DFT results

When Sn<sub>2</sub>Ge<sub>2</sub>RuP<sub>4</sub> (P1) is calculated with HSE06, the ΔH<sub>mix</sub> relative to Ge<sub>4</sub>RuP<sub>4</sub> (P1) and Sn<sub>4</sub>RuP<sub>4</sub> (P1) is 38.49 meV per atom.